Simulation summary

La4Ti2TcO12 (lanthanum titanium technetium oxide) (R-3, No. 148) | r2SCAN+U | shear elastic modulus 72 GPa | Young's modulus 188 GPa
CuAl2O4 (copper aluminum oxide) (Imma, No. 74) | r2SCAN+U | shear elastic modulus 105 GPa | Young's modulus 271 GPa
Cr3PtN (chromium platinum nitride) (P-4m2, No. 115) | r2SCAN | shear elastic modulus 94 GPa | Young's modulus 238 GPa
MoMn4Ru3 (P-6m2) | r2SCAN | shear elastic modulus 60 GPa | Young's modulus 160 GPa
ZrNbMn3Al intermetallic (P-3m1, No. 164) | r2SCAN | shear elastic modulus 85 GPa | Young's modulus 198 GPa
SrSn2 intermetallic (P-3m1, No. 164) | r2SCAN | shear elastic modulus 21 GPa | Young's modulus 54 GPa
Ti4Cr2AlC5 (titanium chromium aluminum carbide) (P63/mmc, No. 194) | r2SCAN | shear elastic modulus 146 GPa | Young's modulus 352 GPa
Ti4Mn4N (titanium manganese nitride) (R-3m, No. 166) | PBEsol | shear elastic modulus 95 GPa | Young's modulus 247 GPa
LiMgH3 (C2/m) | r2SCAN | shear elastic modulus 18 GPa | Young's modulus 46 GPa
Be3B2C (Pnma, No. 62) | r2SCAN | shear elastic modulus 165 GPa | Young's modulus 368 GPa
Co6RhPt intermetallic (P-6m2, No. 187) | r2SCAN | shear elastic modulus 80 GPa | Young's modulus 215 GPa
Co2Ni intermetallic (Cmcm, No. 63) | r2SCAN | shear elastic modulus 109 GPa | Young's modulus 282 GPa